First-principles data

HSE06 hybrid DFT gives a Li dopant on a Si site (LiSi) in GeSi3 (P-4m2, no. 115) (ordered alloy, Wyckoff position 2g with 2 Si and 2 Ge neighbors at an average distance of 2.38 Å) a nearest-neighbour distance dNN of Li (neighbour: Si), charge +1 of 2.49 angstrom, a displacement of Li from the lattice site in charge state +1 of 0.46 angstrom, a nearest-neighbour distance dNN of Li (neighbour: Si), charge 0 of 2.36 angstrom, a displacement of Li from the lattice site in charge state 0 of 0.46 angstrom, a nearest-neighbour distance dNN of Li (neighbour: Si), charge -1 of 2.34 angstrom and a displacement of Li from the lattice site in charge state -1 of 0.31 angstrom.
HSE06 hybrid DFT gives substitutional Li (LiSi) in c-silicon a nearest-neighbour distance dNN of Li (neighbour: Si), charge +1 of 2.48 angstrom, a displacement of Li from the lattice site in charge state +1 of 0.27 angstrom, a nearest-neighbour distance dNN of Li (neighbour: Si), charge 0 of 2.42 angstrom, a displacement of Li from the lattice site in charge state 0 of 0.33 angstrom, a nearest-neighbour distance dNN of Li (neighbour: Si), charge -1 of 2.41 angstrom and a displacement of Li from the lattice site in charge state -1 of 0.33 angstrom.